- amorphous phase of In-Ga-Zn-O with 5:1:6 cation stoichiometry, random O atom, defect-free: LAK with a full core hole on r2SCAN geometries (remark: such values missed their lab check; a learned potential made the glass) O K-edge NEXAFS centroid position (528 to 548 eV, broadened by 1 eV, energy axis calibrated on the experimental ZnO peak, mean of 56 absorbing sites) 538.37 eV, lowest O K-edge XAS centroid among 56 sites (528–548 eV window, 1 eV broadening, aligned to the experimental peak of ZnO) 537.90 eV, highest of 56 site-resolved oxygen K-edge absorption centroids (taken from 528 to 548 eV, spectra broadened by 1 eV and calibrated to the experimental ZnO peak) 538.79 eV, 1σ(E_centroid) for O K-edge XAS over 56 sites 0.22 eV, center of gravity of the O K-edge absorption between 528 and 548 eV, averaged over the 3 sites with 2 In and 1 Zn nearest neighbors (1 eV broadening, calibrated against the experimental ZnO peak) 538.37 eV, center of gravity of the O K-edge absorption between 528 and 548 eV, averaged over the 11 sites with 2 In and 2 Zn nearest neighbors (1 eV broadening, calibrated against the experimental ZnO peak) 538.28 eV
- the reactant complex of the gas-phase ligand exchange Ir(cod)Cp + AlH3 → IrH(cod) + AlH2Cp, singlet; cod: 1,5-cyclooctadiene: PW6B95-D3(BJ)//ωB97X-D3(BJ) (remark: not checked against measurements) enthalpy relative to the separated reactants at 298 K -72.7 kJ/mol
- Ti_3 supported on non-terminated Ge(100) with a p(2×2) buckled-dimer structure, lowest form found, including any reaction with the surface: rev-vdW-DF2 (remark: the same calculation in r2SCAN+rVV10 missed its lab check; an atom lies within the surface; includes the cost of raising sunken adatoms to the surface; it reacts with the surface, and a lower structure may well be missing) average adatom–adatom binding energy per atom of the cluster, isolated-adatom reference (positive = attractive) -0.26 eV
- H_i near the Al2O3/InP(001) interface with In termination, 1.5 Å into the InP from interface 2, the lower cation-terminated (001) face of InP against Al2O3, bonded to 1 P at charge +1, bonded to 2 In at charge -1, Fermi level at the VBM of InP, against H2 molecules: r²SCAN (remark: one site in one model; not checked against measurements) E^f (q = +1) -0.40 eV, E^f (q = 0) 1.05 eV, E^f (q = -1) 2.29 eV
- cerium-doped c-SrTiO3 (Pm-3m) (Ce on 12.5% of Ti sites, 2.1×10²¹ Ce atoms per cm³), periodic array of neutral dopants, at the undoped r2SCAN lattice, no spin-orbit coupling: LAK on r2SCAN geometries (remark: not checked against measurements; forms that distort the whole host were lower) scattering potential of the dopant for conduction electrons (product of cell volume and r.m.s. matrix element, wave vector change 0.80 Å⁻¹, 0.09 eV from the band edge) 150 eV Å³
- Si–O bond cleavage in Si(OH)2F-OSi(OH)3 (SiO2 cluster model) by HF with H3PO4 in aqueous solution, 3 further explicit waters, etchant at 1 mol/L, its parts already together, associative path: ωB97M-V/C-PCM//B3LYP-D4 (remark: this method missed its lab check) free energy of intermediate 2 (an adduct) with respect to the isolated reactants at 25 °C 39.9 kJ/mol
- MgCl2(10-14), reaction Mg(CNCH3)2* + 2 Cl* → Mg vacancy + MgCl2(CNCH3)2(g) at a top Mg atom (originally bonded to 5 Cl), 1.56 nm² cell: rev-vdW-DF2//r2SCAN+rVV10 (remark: not checked against measurements; a state may be metastable) desorption energy of the etching product 2.56 eV
- beta-Ga2O3, substitutional Mn on the Ga site, octahedral Ga site, neutral, 4 unpaired electrons: HSE06 d(Mn–O) for the 5th nearest O atom 2.08 Å, Mn–O stretching force constant for the 5th nearest O atom 3.6 eV/Å², d(Mn–O) for the 6th nearest O atom 2.22 Å, Mn–O stretching force constant for the 6th nearest O atom 0.9 eV/Å²
- 4H-SiC (space group P6_3mc), Mg–N defect pair (Mg_{Si}–N_{C}), in its lowest form at each charge: DD-r2SCAN (remark: not checked against measurements) (0/−) defect level above the top of the valence band 0.91 eV, shift per unit pressure of the (0/-1) defect level measured from the valence band edge, ET − EV 1 meV/GPa, shift per unit pressure of the (0/-1) trap depth measured from the conduction band edge, EC − ET 2 meV/GPa
- reaction Rh(hfac)(CO)2* → Rh(hfac)(CO)* + CO* on Rh(111) precovered with 5.7 CO per nm², 1.57 nm² cell, hfac: hexafluoroacetylacetonate: harmonic transition-state theory on optB88-vdW//rev-vdW-DF2 (remark: the same calculation in rev-vdW-DF2 missed its lab check on clean surfaces' barriers; may be too fast, as any rise to the separated fragments isn't counted) log10 of the forward rate coefficient in s⁻¹ at 200 °C 10.7, log10 of the forward rate coefficient in s⁻¹ at 300 °C 11.2, log10 of the forward rate coefficient in s⁻¹ at 400 °C 11.5, log10(reaction probability per collision from the gas) at 300 °C, site blocking by the layer ignored 0.0
- fluorinated wurtzite ZnO(10-10) slab, 11.9 F per nm², Al atom (in C2H6Al; bonded to 2 C, and to F and O of the surface) of reacted AlMe2Cl (split into C2H6Al (on F, O and Zn) and Cl (on Zn)), coverage 0.75 per nm²: PBEsol ΔSCF on r2SCAN+rVV10 geometries (remark: not checked against measurements; the surface is metastable, as it has a lower form; other products may be lower) Al 2p3/2 CLS (reference: Al bonded to 2 C and Cl in AlMe2Cl gas) -0.57 eV
- interstitial H at the coincidence interface of B20 CoSi(001) with O-terminated α-quartz SiO2(0001), one solute atom per 1.54 nm², matched at 8:7 surface cells, rotated by 0°, SiO2 strained by 2.9% and 1.8%: r²SCAN (remark: not checked against measurements; an idealized interface, with no sites tried inside the SiO2; the partner has distorted; r2SCAN probably overstates its magnetism; the host has moments that may be an artifact; the interface was relaxed in a higher electronic state; the conductor would break within itself first; the fracture surfaces are metastable; the bare oxygen-rich face may have a lower form) E_seg^FS, interstitial solute from bulk CoSi to the CoSi fracture surface (negative = bound) -1.64 eV
- beta-Si3N4, substitutional Os on the Si site, charge -1, spin 1/2, about Cs symmetry, nucleus: Si with 4 N at 1.67 to 1.78 Å, 2.71 Å from the atom with the most spin: HSE06 (remark: the isotropic part lacks core polarization) ²⁹Si A-tensor principal component of least magnitude -1.31 MHz, intermediate-magnitude principal value of the ²⁹Si hyperfine tensor -1.93 MHz, largest-magnitude principal component of A(²⁹Si) -5.97 MHz
- LiAl3 (space group Pm-3m), paired Al and Li vacancies: r²SCAN (remark: not checked against measurements; its lowest form is 2 × Li vacancy plus Li on Al's site) volume of migration 0.0 Å^3, attempt frequency from Vineyard theory 13 THz
- manganese-doped ZnO, hexagonal BN-like polymorph with planarity enforced, 8.33% cation-site doping, stress-free, one quasi-random Zn44Mn4O48 cell: r2SCAN+rVV10 average AIM (Bader) charge of Zn 1.31 e, average AIM (Bader) charge of Mn 1.47 e, average AIM (Bader) charge of O -1.32 e
- thermal ALD of CuAl2 on Al/Cu-terminated θ-CuAl2(101) from Cu(P(CH3)3)(acac), then Al(CH3)3, then H2, doses: 10 Pa for 2 s then 100 Pa for 10 s then 100 Pa for 10 s, with 5 s purges, acac: acetylacetonate: a mean-field microkinetic model on rev-vdW-DF2 (worse than guessing on published processes) (remark: this model missed its lab check; growth from the precursor alone may be false; the precursor already loosens a ligand as it lands; the model has no sink for the precursor's carbon, so any that stays limits growth; saturation is unsure, as dense layers rebuild the surface; self-limited growth, off the film's composition, with solid Al2O3 favoured; not yet steady) net growth per cycle of aluminum at a deposition temperature of 400 °C 3.4 atoms/nm², net growth per cycle of copper at a deposition temperature of 400 °C 0.66 atoms/nm²
- gaseous Sc(NMe2)3, name: tris(dimethylamido)scandium: ωB97M-V//ωB97X-D3(BJ) (remark: not checked against measurements) VIE 7.58 eV, adiabatic ionisation energy 7.04 eV, electron affinity (adiabatic) 0.18 eV, vertical photodetachment energy of the anion 0.41 eV
- clean p(2×2)-reconstructed Si(100) surface with asymmetric (buckled) dimers after uptake of 3.4 N atoms/nm², reaction N(g) → N(surface), 1.18 nm² cell: HSE06//r2SCAN+rVV10 (remark: r2SCAN+rVV10 missed its lab check on metals; a rebuilt layer, which a real surface needn't reach) avg. reaction energy, zero to current coverage -6.11 eV
- clean monoclinic HfO2(-111) surface, recoil ejection of O from the surface, kick along the outward normal to the O atom, which has 4 O-Hf bonds to the surface and lies 1.94 Å below the highest atom, 1.31 nm² cell at 0 K: PBEsol on r2SCAN geometries (remark: not checked against measurements) ΔE for removal of neutral O to infinity (all atoms frozen) 9.79 eV
- hydroxylated monoclinic ZrO2 (-111) facet with 4.5 μ-OH groups per nm², surface Zr atom (bonded to 6 O, and to Cl of the adsorbate; 1.6 Å below the adsorbate-free surface's top heavy atom) beside the adsorbed product of the step O-H* + SiH2Cl2 → O-SiH2Cl* + HCl, coverage 0.75 per nm²: r2SCAN ΔSCF on r2SCAN+rVV10 geometries (remark: its lab check passed, but had no case like this; the product may have lower forms; less sure for a transition metal in a compound) binding energy offset of the zirconium 3d5/2 photoemission peak from the substrate's own peak 0.01 eV, initial-state contribution to the substrate-referenced zirconium 3d5/2 binding-energy shift -0.07 eV, Zr 3d5/2 final-state shift vs. the substrate line 0.08 eV
- tetragonal polymorph of ZrO2 (P42/nmc) with titanium replacing 12.5% of the host cations, clamped to the polar phase's (001) plane at 0% biaxial strain, in its own lowest orientation, one quasi-random Zr28Ti4O64 cell: r2SCAN+rVV10 (remark: this method missed its lab check) energy relative to the polar orthorhombic Pca2_1 film 8.0 meV per formula unit
- OH/H-terminated Si0.5Ge0.5(100) (OH on Si and H on Ge of each dimer, alternating sides along the row), F atom (in F4S, which has no bond to the surface; bonded to S; accepting an H bond from O; one of 2 alike) of reacted SF6 (split into F4S (with no bond to the surface) and 2 × F (on Si)), coverage 0.82 per nm²: r2SCAN+rVV10 (remark: one random arrangement of the alloy; other products may be lower) r(F-S) 1.75 Å, acceptor···H separation in the H bond accepted from O–H 1.82 Å, z coordinate relative to the highest non-hydrogen atom of the slab without adsorbate 0.3 Å
- a-InGaZnO4 (6.9 OH/nm²), Sn atom (in C2H7O3Sn; bonded to 3 O, and to 2 O of the surface) of the adsorbed product of the step O-Sn(OMe)3* + H2O → O-Sn(OH)(OMe)2* + MeOH (earlier: Sn(OMe)4 monomer binds at O-H and loses OMe as MeOH), coverage 0.86 per nm²: r2SCAN ΔSCF on r2SCAN+rVV10 geometries (remark: its lab check passed, but had no case like this; one small patch, and a learned potential made the glass; the surface is metastable, as it has a lower form; its calibration, in a metal, may not carry over; the product may have lower forms) Sn 3d5/2 binding energy (referenced to the vacuum level of the adsorbate-free surface, calibrated to one measured line) 491.77 eV
- reaction Co(tmeda)Cl2* → CoCl2* + tmeda* on Si-terminated CoSi2(111), tmeda: tetramethylethylenediamine: r2SCAN+rVV10//rev-vdW-DF2 (remark: this method puts whole depositions too far uphill) surface reaction energy ΔE, each adsorbate in its own cell -0.18 eV